Computed values

## ZrO2 in the antipolar orthorhombic Pbca structure with a non-compensated O vacancy content of 1.56% (per O site), clamped to the polar phase's (001) plane at 0% biaxial strain, in its own lowest orientation, Zr32O63 cell
HSE06 on r2SCAN+rVV10 geometries results
remark: not checked against measurements
energy relative to the polar Pca21 film: -8.3 meV per formula unit

## tetragonal P42/nmc Hf0.5Zr0.5O2 with N occupying 3.12% of anion sites and compensating V_O on 1.56% of O sites, clamped to the polar phase's (001) plane at -2% biaxial strain, in its own lowest orientation, one quasi-random Hf16Zr16O61N2 cell
GGA-PBEsol results
remark: the same calculation in r2SCAN+rVV10 missed its lab check
energy relative to the polar Pca21 film: 19.3 meV per formula unit

## antipolar orthorhombic (Pbca) Hf0.5Zr0.5O2 with Ce on 12.5% of the cation sites, clamped to the polar phase's (001) plane at +2% biaxial strain, in its own lowest orientation, one quasi-random Hf14Zr14Ce4O64 cell
HSE06 on r2SCAN+rVV10 geometries results
remark: not checked against measurements
energy relative to the polar Pca21 film: -1.4 meV per formula unit

## antipolar orthorhombic (Pbca) ZrO2 with Ti on 12.5% of the cation sites, clamped to the polar phase's (111) plane at -2% biaxial strain, in its own lowest orientation, one quasi-random Zr28Ti4O64 cell
GGA-PBEsol results
remark: not checked against measurements
energy relative to the polar Pca21 film: -13.9 meV per formula unit

## La-doped antipolar orthorhombic Pbca ZrO2 with 6.25% La on the cation sites and 1.56% charge-compensating O vacancies on the O sites, clamped to the polar phase's (001) plane at +3% biaxial strain, in its own lowest orientation, one quasi-random Zr30La2O63 cell
r2SCAN+rVV10 results
remark: not checked against measurements
energy relative to the polar Pca21 film: -18.1 meV per formula unit

## Hf0.5Zr0.5O2 (polar orthorhombic Pca2₁) doped with Ga on 12.5% of the cation sublattice and charge-balanced by vacancies on 3.12% of O sites, clamped to the polar phase's (111) plane at 0% biaxial strain, in its own lowest orientation, one quasi-random Hf14Zr14Ga4O62 cell
HSE06 on r2SCAN+rVV10 geometries results
remark: not checked against measurements
energy relative to the polar Pca21 film: -2.5 meV per formula unit

## ZrO2 (polar orthorhombic Pca2₁) doped with Er on 6.25% of the cation sublattice and charge-balanced by vacancies on 1.56% of O sites, clamped to the polar phase's (001) plane at +2% biaxial strain, in its own lowest orientation, one quasi-random Zr30Er2O63 cell
r2SCAN+rVV10 results
remark: not checked against measurements
energy relative to the polar Pca21 film: -13.9 meV per formula unit

## oxygen-deficient tetragonal Hf0.5Zr0.5O2 (P42/nmc), 1.56% of O sites vacant with no charge compensation, clamped to the polar phase's (001) plane at 0% biaxial strain, in its own lowest orientation, one quasi-random Hf16Zr16O63 cell
r2SCAN+rVV10 results
remark: this method missed its lab check
energy relative to the polar Pca21 film: 56.6 meV per formula unit

## Ba-doped antipolar orthorhombic Pbca Hf0.5Zr0.5O2 with 6.25% Ba on the cation sites and 3.12% charge-compensating O vacancies on the O sites, clamped to the polar phase's (111) plane at +2% biaxial strain, in its own lowest orientation, one quasi-random Hf15Zr15Ba2O62 cell
GGA-PBEsol results
remark: not checked against measurements; the polar phase is strongly distorted
energy relative to the polar Pca21 film: -6.3 meV per formula unit

## La-doped, O-deficient tetragonal Hf0.5Zr0.5O2 (P42/nmc) with La on 12.5% of cation sites and compensating vacancies on 3.12% of O sites, clamped to the polar phase's (001) plane at 0% biaxial strain, in its own lowest orientation, one quasi-random Hf14Zr14La4O62 cell
r²SCAN results
remark: the same calculation in r2SCAN+rVV10 missed its lab check; the tetragonal cell is distorted, and is tetragonal only on average
energy relative to the polar Pca21 film: -10.6 meV per formula unit

## HfO2:Ca (6.25 cat%) in the monoclinic P21/c phase with compensating V_O on 3.12% of sites, clamped to the polar phase's (111) plane at +2% biaxial strain, in its own lowest orientation, one quasi-random Hf30Ca2O62 cell
r2SCAN+rVV10 results
remark: not checked against measurements
energy relative to the polar Pca21 film: 4.3 meV per formula unit

## Al,Ta co-doped antipolar orthorhombic Pbca HfO2 with 6.25% Al and 6.25% Ta on the cation sites, clamped to the polar phase's (001) plane at 0% biaxial strain, in its own lowest orientation, one quasi-random Hf28Al2Ta2O64 cell
LDA results
remark: not checked against measurements
energy relative to the polar Pca21 film: 2.2 meV per formula unit

## Hf0.5Zr0.5O2:Zn (3.12 cat%) in the monoclinic P21/c phase with compensating V_O on 1.56% of sites, clamped to the polar phase's (001) plane at +2% biaxial strain, in its own lowest orientation, one quasi-random Zr16Hf15ZnO63 cell
GGA-PBEsol results
remark: not checked against measurements
energy relative to the polar Pca21 film: -84.7 meV per formula unit

## Ga-doped, O-deficient tetragonal ZrO2 (P42/nmc) with Ga on 6.25% of cation sites and compensating vacancies on 1.56% of O sites, clamped to the polar phase's (111) plane at +2% biaxial strain, in its own lowest orientation, one quasi-random Zr30Ga2O63 cell
r2SCAN+rVV10 results
remark: this method missed its lab check; the tetragonal cell is distorted, and is tetragonal only on average
energy relative to the polar Pca21 film: -2.3 meV per formula unit

## Ca-doped antipolar orthorhombic Pbca Hf0.5Zr0.5O2 with 6.25% Ca on the cation sites and 3.12% charge-compensating O vacancies on the O sites, clamped to the polar phase's (111) plane at 0% biaxial strain, in its own lowest orientation, one quasi-random Hf15Zr15Ca2O62 cell
LDA results
remark: not checked against measurements
energy relative to the polar Pca21 film: -15.8 meV per formula unit

## Ba-doped antipolar orthorhombic Pbca HfO2 with 6.25% Ba on the cation sites and 3.12% charge-compensating O vacancies on the O sites, clamped to the polar phase's (111) plane at +2% biaxial strain, in its own lowest orientation, one quasi-random Hf30Ba2O62 cell
r2SCAN+rVV10 results
remark: not checked against measurements
energy relative to the polar Pca21 film: -14.4 meV per formula unit